a Si dangling bond back-bonded to three Si atoms near the interface of a Si(001)/SiO2/HfO2 stack (0.6 Å into the Si from interface 4, the lower (001) face of Si against SiO2, total charge 0, reaction: Si-H + H2O → Si-OH + H2) was studied in r2SCAN meta-GGA (remark: one path at one site in one model; an end point may not be fully relaxed; the path dips below its start; the products have a lower arrangement; not checked against measurements), where its reaction energy (final less initial state) equals -0.16 eV.